1. Sr-substituted wurtzite ZnO (8.33% cation-site substitution), stress-free, one quasi-random Zn44Sr4O48 cell: r2SCAN (remark: not checked against measurements) static permittivity perpendicular to c (at fixed strain) 8.96, static permittivity along c (at fixed strain) 9.94
2. gas-phase reaction SnH3(OMe) → SnH3 + OMe: a collision-limit estimate on ωB97M(2)//PBE0-D3(BJ) (remark: not checked against measurements) log10 of an upper bound on the high-pressure rate constant in s⁻¹ (200 °C) -18.0, log10 of an upper bound on the high-pressure rate constant in s⁻¹ (300 °C) -11.8, log10 of an upper bound on the high-pressure rate constant in s⁻¹ (400 °C) -7.4